Crystal & Space group & Theory & Remark & Result \\
\hline
dashkovaite (C₂H₆MgO₆) & - & HSE & - & calculated bandgap energy 6.94 eV \\
Hf₂FeSi & #63 & r²SCAN & metallic, and in good metals electrons carry most of the heat & K/G 1.92; longitudinal wave speed cL 4.72 km s⁻¹; transverse speed of sound 2.62 km s⁻¹; average sound velocity 2.92 km s⁻¹; ΘD 341 K; glass limit of κ_lat 0.86 W/mK \\
CsCuAuS₂ & #67 & r2SCAN+rVV10 & - & formation energy -0.64 eV atom⁻¹ \\
LuCu₆O₈I & #225 & r²SCAN & - & ε″ (interband, 0.5 eV) 11; ε″ (interband, 0.75 eV) 5.4; ε″ (interband, 1 eV) 8.9; ε″ (interband, 1.25 eV) 5.2; ε″ (interband, 1.5 eV) 6.4; ε″ (interband, 2 eV) 6.9 \\
Y₅ZrP₆ & #12 & r²SCAN & - & shear elastic modulus 69.9 GPa; Young's modulus 170 GPa; Poisson's ratio (μ) 0.21; ρ_calc 4.54 g/cm^3; bulk modulus under hydrostatic loading 98.4 GPa; universal elastic anisotropy index 0.42 \\
6H-perovskite Ba₃YIr₂O₉ & - & r²SCAN & - & ħω_p 0.67 eV; rms electron group velocity at EF 1.01 ×10⁵ m/s; product of resistivity and mean free path 119 ×10⁻¹⁶ Ω m²; ωp,min 0.65 eV; largest principal value of ωp 0.71 eV; electrical resistivity times electron mean free path (ρ·λ) for transport along the best axis 114 ×10⁻¹⁶ Ω m² \\
YSc₅Ni₆ & #65 & r²SCAN & - & dip position in the reflection spectrum 560 nm; R_min at the reflectivity dip 35 % \\
Ca2ScGaS5 & Cmc21 & r²SCAN & - & number of 3d electrons per scandium atom in filled states 1.6; number of 4s electrons per gallium atom in filled states 0.9; mean energy of the filled gallium 4s states measured from the valence band edge -7.77 eV; number of 4p electrons per gallium atom in filled states 1.8; number of 3p electrons per sulfur atom in filled states 5.0; mean energy of the filled sulfur 3p states measured from the valence band edge -1.98 eV \\